* Sr2MgRh4Ge3 (P-4m2), neutral Ge-on-Rh antisite (site 2 of 3), 30-atom cell, from the pure elements: DFT-r2SCAN defect formation energy 2.01 eV
* NiCu5 (10-10) (P-3m1, #164), film 8.7 angstroms in thickness: DFT-r2SCAN surface formation energy 1.94 J/m^2
* Ta5Mo2, slab model of the (001) surface, roughly 14 Å in thickness, a {310} face of the cubic parent, outermost tantalum substituted with vanadium: DFT-r2SCAN work function Φ 3.83 eV
* VCr4Ir5 (P4/mmm, #123), Co_Ir defect (site 3 of 3), 20% Co doping: vdW-DF-C09 N(E) within ~0.4 eV of E_F 1.090 states/eV per atom
* V8CdIr7 (Fmmm, #69), small pair separation: DFT-HSE06 (remark: doubtful: it includes the strain energy of another functional's geometry) pairwise interaction energy ΔE_int (positive = repulsive) 0.512 eV
* Ru3PtNi3Ge4 (P3m1, #156), Pt_Ni^0 defect (site 2 of 3), periodic cell with 33 atoms: DFT-HSE06 N(E) within ~0.4 eV of E_F 0.479 states/eV per atom
* Co (111) (Fm-3m, #225), film 10.0 angstroms in thickness: MVS (remark: doubtful) work function Φ 5.02 eV [experiment: Co (fcc, Fm-3m): work function = 5 eV]
* MgZnSi2P4 (I-4, #82), As_P defect, 1 out of 16: r²SCAN+D3(BJ) ΔE_sub 0.28 eV
* Ga6PAs5 (C2, #5), V_Ga^0 defect (site 2 of 3), 36-atom supercell, referenced to the pure elements: DFT-PBEsol defect formation energy 3.21 eV
* SnGe13 (P1, #1), V_Ge^0 defect (site 2 of 13), periodic cell with 28 atoms: GFN1-xTB (tight binding) N(E) within ~0.4 eV of E_F 0.302 states/eV per atom
* SnGe4SiN8 (I-4, #82): DFT-PBEsol computed largest gap near E_F 1.684 eV, computed gap between the highest occupied and lowest unoccupied levels 1.684 eV
* Si2S3O (C2, #5): MACE-MPA-0 (machine-learned potential) bulk modulus B 32 GPa
* HfZrTi2N4 (R-3m, #166), W_Hf defect, 1 out of 4: rev-vdW-DF2 N(E) within ~0.4 eV of E_F 0.389 states/eV per atom
* AgIn4 (I4/m), (001) surface, 4.9 Å film: DFT-PBEsol (remark: doubtful) work function Φ 4.20 eV
* AlB2P2As (100) (C2, #5), film 5.1 angstroms in thickness: vdW-DF3-opt1 ionization energy 5.21 eV
* MoVS3Se, nanosheet: DFT-r2SCAN (remark: doubtful) work function Φ 6.06 eV
* Y3CTe (110) (Cmcm, #63), film 14.6 angstroms in thickness: DFT-PBEsol work function Φ 2.98 eV
* Ru5Co2 (R-3m): DFT-PBEsol mean atomic volume 12.7 Å³/atom
* CaPtP (110) (Pmc21, #26), film 11.5 angstroms in thickness: rev-vdW-DF2 ionization energy 3.73 eV
* HfMoNi6 (P-6m2), Co substituting for Ni (site 1 of 2), 1 in 18: vdW-DF-cx (remark: doubtful: it includes the strain energy of another functional's geometry) ΔE_sub 0.10 eV
* Zr4PtSi (P4/mcc, #124): HSE12 computed band gap 0.00 eV
* ZnSn2 (Fm-3m), Cu substituting for Zn, 1 in 8: DFT-r2SCAN ΔE_sub -0.14 eV
* HfCo2Al (Fm-3m), neutral Co-on-Al antisite, 32-atom cell: DFT-PBEsol N(E) within ~0.4 eV of E_F 0.667 states/eV per atom, spin polarisation in the vicinity of the Fermi level 8.11 %, total magnetic moment per cell 9.709 μB, maximum atom-resolved spin moment 1.661 μB
* W2Re2SSe7 (P1, #1), V_Se^0 defect (site 6 of 7), 24-atom supercell, referenced to the pure elements: DFT (LDA) (remark: doubtful: it includes the strain energy of another functional's geometry) defect formation energy 2.64 eV